Simulation summary

HCl on α-quartz SiO2(0001) with 9.7 F per nm² (non-dissociative adsorption, θ = 0.70 nm⁻²) was studied in rev-vdW-DF2//r²SCAN+rVV10 (remark: not checked against measurements), where its adsorption energy (negative if bound) equals -0.16 eV. Within RPBE-D3//r²SCAN+rVV10, Hf(OEt)4 adsorbed on Si(100)-(2×1), with one H on each dimer atom (non-dissociative adsorption, θ = 0.42 nm⁻²) (remark: not checked against measurements; counts from the monomer, though the vapour can be largely dimers) is found to have an adsorption energy (negative if bound) of -0.62 eV.